Calculations on Bi substituting for Sn in Sr2Ni4SnAs3 (space group P-4m2) (1 in 4) with r2SCAN yield a lattice constant a of 4.262 Å, a lattice constant c of 9.946 Å, a mean distance from the doped site to its 4 nearest neighbours of 2.571 Å and a change in volume per atom of 0.785 %.
Calculations on Ba₆Sr₅Mg (space group C2/m, #12) with PET-OMat-S (machine-learned potential) yield a volume of 56.3 Å³ per atom.
Calculations on substitutional niobium on the molybdenum site (Nb_Mo) in ZrMoZn₄ (space group F4̄3m, #216) (1 in 4) with PBEsol yield a substitution energy of -0.19 eV.
Calculations on Co₃Ni (space group Pm3̄m, #221) with r2SCAN yield a density of states within about 0.2 eV of the Fermi level of 0.756 states/eV per atom, a spin polarisation near the Fermi level of -66.69 % and a largest spin moment on one atom of 1.966 μB.
Calculations on Sc₆S₅ (space group C2/m, #12) with HISS yield a calculated band gap of 0.00 eV.
Calculations on TaNbSnO₆ (space group Cm, #8) with PBEsol (remark: doubtful: the cell and its end members may not have kept one structure) yield an energy of mixing from Ta2SnO6 and Nb2SnO6 in the C2/m structure of -3.726 meV/atom.
Calculations on the Y₃ScAg₂ (101) surface (space group P4/mmm, #123) (6.8 Å film) with r²SCAN+D3(BJ)-ATM yield a work function of 3.33 eV.
With r2SCAN, we obtain for substitutional yttrium on the chromium site (Y_Cr) in C40 CrSi₂ (5.56% Y) a lattice constant a of 4.433 Å, a lattice constant c of 6.338 Å, a mean distance from the doped site to its 10 nearest neighbours of 2.635 Å and a change in volume per atom of 3.425 %.
With SevenNet-0+D3(BJ) (machine-learned potential), we obtain for ordered Bi₂Te₀.₅Se₂.₅ (space group Cm, #8) a formation energy of -0.39 eV per atom.
Calculations on a sheet of Ti₂Sn₃S₆Se₄ (space group C2/m, #12) (2 layers) with vdW-DF-cx yield a work function of 6.03 eV.
With PBEsol, we obtain for PtAu₂Zn (space group P4mm, #99) an elastic constant C33 of 198.7 GPa, an elastic constant C44 of 50.29 GPa and a Poisson's ratio (Hill average) of 0.397.
With MS0, we obtain for Sc₂Cu₂Hf₂AsS₇ (space group P1, #1) (close pair) (remark: doubtful: it includes the strain energy of another functional's geometry) an interaction energy of the pair (negative for attraction) of -1.109 eV.